r²SCAN+rVV10 predicts that β-Si3N4(10-10) with 4.5 NH2 and 4.5 NH per nm², after replacing 3.0 NH2 per nm² by Cl (1.32 nm² cell) has a no. of broken back bonds (whole cell) of 0.

r²SCAN+rVV10 predicts that hydroxylated, reconstructed tetragonal SrTiO₃(001) with a SrO termination, twofold Sr-bridging OH and lattice OH, following replacement of 5.0 OH per nm² by Br (1.21 nm^2 surface supercell) (remark: a rebuilt layer, which a real surface needn't reach) has a no. of broken back bonds (whole cell) of 4.